Simulation summary

r2SCAN on HSE06 geometries run on rock-salt magnesium monoxide, gallium-vacancy pair (Ga_Mg–V_Mg), charge 0, spin 1/2, about Cs symmetry, nucleus: O with 6 Mg at 2.08 to 2.15 Å, 2.95 Å from the atom with the most spin (remark: HSE06, which gave the structure, may spread the hole too far; in a test radical the isotropic part was over 25% off the all-electron value) finished: isotropic ¹⁷O hyperfine coupling a = -2.69 MHz, axial ¹⁷O hyperfine coupling b (A∥ = a + 2b) = -4.64 MHz
r2SCAN run on In-Ga-O in the amorphous phase (In:Ga at. ratio 1:2), Ga atom (bonded to 4 O; 3.42 Å from the defect) at an O vacancy (charge +2; the missing O was bonded to 2 In and 1 Ga; nearest metals Ga at 2.0 Å, In at 2.1 Å, In at 2.5 Å, In at 3.0 Å and In at 3.2 Å) (remark: such values missed their lab check; a learned potential made the glass; the sign means little, as η is near 1) finished: quadrupole coupling C_Q of ⁷¹Ga = 14.9 MHz, field-gradient asymmetry η = 0.98
PBEsol ΔSCF on r2SCAN+rVV10 geometries run on α-quartz SiO2(10-10) with 7.6 vicinal silanols per nm², C atom (in C5H16NSi, which has no bond to the surface; bonded to 3 H and Si; C-Si 1.85 Å; one of 2 alike) of reacted SiMe3(NMe2) (turned into C5H16NSi (with H from the slab, with no bond to the surface)), adsorbed at an areal density of 0.76/nm² (remark: its lab check passed, but had no case like this; other products may be lower) finished: core-level C 1s binding energy (from the vacuum level of the adsorbate-free surface, calibrated to one measured line) = 290.41 eV
DD-RSH-CAM run on InAlP2 (indium aluminum phosphide) (No. 115), tantalum-on-indium substitution (Ta_In) (remark: a charge may not be stable) finished: lowest stable charge = -1 e
binary-encounter-Bethe (BEB) theory on G0W0 levels//ωB97X-D3(BJ) run on gaseous S(OEt)2, name: diethoxosulfur (remark: not checked against measurements) finished: total electron-impact ionization cross section at 70 eV = 18.6 Å², total electron-impact ionization cross section at 100 eV = 18.3 Å², total electron-impact ionization cross section at 200 eV = 14.7 Å², total electron-impact ionization cross section at 500 eV = 8.70 Å², total electron-impact ionization cross section at 1000 eV = 5.29 Å²
DD-PBE0 on HSE06 geometries run on 4H-carborundum (No. 186), chlorine-nitrogen pair (Cl_C–N_C), 4H polytype, charge +1, spin 1/2, on the hexagonal site of C and the hexagonal site of C, about C1 symmetry, nucleus: Si with 4 C at 1.88 to 1.90 Å and 1 Si at 2.64 Å, 2.64 Å from the atom with the most spin (remark: the isotropic part lacks core polarization) finished: isotropic ²⁹Si hyperfine coupling a = -22.4 MHz, axial ²⁹Si hyperfine coupling b (A∥ = a + 2b) = -1.49 MHz
r2SCAN run on Nb at the Σ11 (113)[1-10] symmetric tilt grain boundary in fcc Rh, substituting on the most compressed Rh site, one solute atom per 0.84 nm² (remark: this method missed its lab check) finished: segregation energy from a substitutional site in bulk Rh (negative if bound) = 0.04 eV
r2SCAN+rVV10 run on β-Si3N4(10-10) covered with NH2 (4.5 nm⁻²) and NH (4.5 nm⁻²), gain peak (mostly the N-H stretch of weakly hydrogen-bonded NH bonded to two Si; the highest in wavenumber of 3 such) in the infrared difference spectrum (after less before, reacting groups only, field normal to the surface, 20 cm-1 line width) of the step N-H* + HfCl4 → N-HfCl3* + HCl, slab model with a cell area of 1.3 nm² (remark: not checked against measurements; the product may have lower forms) finished: infrared intensity gained (per cell, as that of one line of the same height) = 49 km/mol
LAK on r2SCAN geometries run on BP (F-43m) with 6.25% of the B atoms replaced by Ge (2.7×10²¹ cm⁻³), neutral dopants in a periodic supercell, undoped r2SCAN lattice parameters, without SOC (remark: the same calculation in HSE06 missed its lab check) finished: optical effective mass of the electrons = 0.445 m_e, unscreened plasma energy = 2.88 eV
HSE06 on r2SCAN+rVV10 geometries run on 2H-WS2 (P63/mmc) with a substitutional Sb_S density of 7.7×10²⁰ cm⁻³ (2.08% of the S sublattice), periodically doped bulk layered solid, neutral dopants, cell held at the pristine r2SCAN+rVV10 size and shape, no spin-orbit interaction (remark: not checked against measurements) finished: shift of the valence band edge on doping (aligned at the host's cores) = 0.118 eV, spectral weight kept by the valence band edge = 97 %, share of the valence band edge on Sb = 2.7 %, shift of the conduction band edge on doping (aligned at the host's cores) = 0.006 eV, spectral weight kept by the conduction band edge = 97 %, share of the conduction band edge on Sb = 1.4 %
DD-PBE0 on HSE06 geometries run on cubic yttrium sesquioxide, silicon-vacancy pair (Si_Y–V_O), charge 0, spin 1/2, on the Y site with 6 O at a mean 2.28 Å, about C1 symmetry, nucleus: O with 4 Y at 2.24 to 2.31 Å, 3.48 Å from the atom with the most spin (remark: this charge is never the stable one) finished: isotropic ¹⁷O hyperfine coupling a = -11.0 MHz, axial ¹⁷O hyperfine coupling b (A∥ = a + 2b) = -2.88 MHz, quadrupole coupling eQVzz/h of ¹⁷O = -0.76 MHz, net spin on the atom (in its Voronoi cell) = 0.036 electrons
LDA on r2SCAN+rVV10 geometries run on MFM capacitor at V = 0 (film: Pca21 ZrO2 (001), both electrodes: W (110)), 8 cation planes thick, bcc W strained to fit the film, abrupt single-domain model, polarization counted from cubic fluorite, with 1/2 O removed and 1/2 N added for each outermost cation at its top interface (remark: not checked against measurements) finished: difference between the polarities in the two interfaces' mean electron barrier (polarized up minus down) = -0.21 eV, energy difference between the polarities (polarized up minus down) = -0.04 J/m²
RPBE on r2SCAN geometries run on W2C (P-31m), Ge on C's site, the lowest of the inequivalent sites (remark: not checked against measurements) finished: solution energy (against bulk Ge and diamond) = 4.70 eV
harmonic transition-state theory on r2SCAN+rVV10//rev-vdW-DF2 run on reaction Mo((CH3)3CN)2(N(CH3)2)2* → Mo((CH3)3CN)2(N(CH3)2)* + N(CH3)2* on Si-terminated tetragonal MoSi2(112) precovered with 19.4 Mo per nm², periodic surface cell of 1.65 square nanometres (remark: the same calculation in rev-vdW-DF2 missed its lab check on clean surfaces' barriers; no saddle, as the path falls straight to the products; may be too fast, as any rise to the separated fragments isn't counted) finished: log10 of the reaction probability per collision from the gas (300 °C) = 0.0
HSE06 ΔSCF on r2SCAN+rVV10 geometries run on bare monoclinic ZrO2(-111), C atom (bonded to 2 H, N and C; one of 3 alike) of intact adsorbed Zr(NEtMe)4, coverage 0.75 per nm² (remark: its lab check passed, but had no case like this) finished: core-level C 1s binding energy (from the vacuum level of the adsorbate-free surface, calibrated to one measured line) = 290.35 eV
PBEsol with a finer k-mesh on r2SCAN+rVV10 geometries run on (001)-oriented polar orthorhombic Hf0.5Zr0.5O2 (space group Pca2_1) between short-circuited tantalum-terminated TaN(111) electrodes, 8 cation planes thick, ordered alloy, rock-salt TaN strained to fit the film, abrupt single-domain model, polarization counted from cubic fluorite, with 1/2 F added for each outermost cation at its top interface, at the bottom electrode (remark: the same calculation in r2SCAN+rVV10 missed its lab check; an electrode reconstructed; includes any change in the interface's bonding) finished: change in the electron barrier on polarization switching (pointing away from the electrode minus toward it) = -0.73 eV